crystal	symmetry	system	functional	remark	surface formation energy [J m⁻²]
(11-20) trigonal CGeSi2 surface	P3m1	slab thickness = 6.8 Å	DFT (PBE)	doubtful: it includes the strain energy of another functional's geometry	0.25